DFT results

We ran HSE06 hybrid DFT on O at the As position neighboring Si at the Ga position in zinc blende gallium arsenide (q = +1, S = 1/2, approximately C1 symmetry) (remark: this charge is never the stable one) and found that its N↑ − N↓ summed over all As atoms is 0.28 electrons, its N↑ − N↓ summed over all Ga atoms is 0.63 electrons, its N↑ − N↓ summed over all O atoms is 0.07 electrons and its N↑ − N↓ summed over all Si atoms is 0.01 electrons.

We ran HSE06 hybrid DFT on As on Si's site next to B on C's site in 4H-SiC in P63mc (4H polytype, charge +1, spin 1/2, on the quasi-cubic site of C and the quasi-cubic site of Si, about C1 symmetry) (remark: probably depends on the cell's size) and found that its N↑ − N↓ summed over all As atoms is 0.00 electrons, its N↑ − N↓ summed over all B atoms is 0.29 electrons, its N↑ − N↓ summed over all C atoms is 0.55 electrons and its N↑ − N↓ summed over all Si atoms is 0.16 electrons.